zinc blende GaP, substitutional Si on the Ga site next to a missing Ga atom (Si_{Ga}–v_{Ga}), charge +1, spin 3/2, about Cs symmetry, nucleus: P with 3 Ga at 2.35 to 2.36 Å, with the most spin | PBEsol on HSE06 geometries (remark: the ground state is unsure; not a gapped ground state in this method; the isotropic part lacks core polarization; in a test radical the isotropic part was over 25% off the all-electron value) | A_iso(³¹P): 86.6 MHz | ³¹P anisotropic hyperfine coupling constant b (A∥ = a + 2b): 53.4 MHz
zinc-blende InP in F-43m, P on In's site, charge +1, spin 1/2, about C3v symmetry, nucleus: P with 1 P at 2.28 Å and 3 In at 2.62 to 2.66 Å, 3.98 Å from the atom with the most spin, mean of 3 alike | DD-PBE0 on HSE06 geometries (remark: its structure isn't quite that of the measured centre; the isotropic part lacks core polarization) | A_iso(³¹P): 95.6 MHz | ³¹P anisotropic hyperfine coupling constant b (A∥ = a + 2b): 20.3 MHz